Computed values

Ag in place of one Si atom 3.0 Å below the Co/Si-terminated CoSi(100) surface | BEEF-vdW on rescaled rev-vdW-DF2 geometries (remark: the same calculation in rev-vdW-DF2 missed its lab check on pure metals; the clean slab may be magnetic) | substitution energy (Ag taken from solid Ag, Si returned to solid Si): 3.22 eV
Ti in place of one Si atom 0.4 Å below the Sc-terminated ScSi(010) surface, axes c < a < b | rev-vdW-DF2 (remark: this method missed its lab check on pure metals; magnetic, but relaxed without spin) | substitution energy (Ti taken from solid Ti, Si returned to solid Si): 2.81 eV